Simulation summary

formula  symmetry  system  functional  remark  result
4H-SiC  P63mc  Sc on Si's site next to Sc on Si's site, on the quasi-cubic site of Si and the quasi-cubic site of Si, net spin 0 μB at charge 0 and 1 μB at charge -1, in a metastable form at charge -1  DFT-r2SCAN  the spin is unsure; may be a broken-symmetry spin state; the carrier moves to other atoms on the way, and a lower barrier may exist; such barriers missed their lab check, and real ones can be far lower  classical barrier to hole trapping by the defect in charge state -1, from configuration-coordinate curves 0.01 eV; Marcus barrier for valence-band hole capture by the -1 charge state 0.00 eV
rutile SnO2  -  substitutional Rh on the Sn site, net spin 2 μB at charge +1 and 1 μB at charge 0  DD-r2SCAN  such barriers missed their lab check, and real ones can be far lower  electron capture barrier E_b (classical, CCD, initial charge state q = +1) 1.37 eV; nonradiative electron capture barrier in the Marcus approximation, charge state +1 before capture 1.44 eV; classical barrier to hole trapping by the defect in charge state 0, from configuration-coordinate curves 0.19 eV; Marcus barrier for valence-band hole capture by the 0 charge state 0.17 eV
ordered Hf0.5Zr0.5O2  Pc  substitutional Sr on the Hf site, net spin 1 μB at charge +1 and 0 μB at charge 0  DFT-r2SCAN  the same atoms are lower as another defect; such barriers missed their lab check, and real ones can be far lower  electron capture barrier E_b (classical, CCD, initial charge state q = +1) 1.51 eV
wurtzite GaN  -  complex formed by a vacancy on the N sublattice and substitutional Mn on the Ga site, net spin 4 μB at charge +3 and 3 μB at charge +2  DFT-r2SCAN  the spin is unsure; one charge would lose its carrier to a band; from an extrapolated curve; such barriers missed their lab check, and real ones can be far lower  electron capture barrier E_b (classical, CCD, initial charge state q = +3) 2.31 eV; nonradiative electron capture barrier in the Marcus approximation, charge state +3 before capture 1.31 eV; Marcus barrier for valence-band hole capture by the +2 charge state 0.31 eV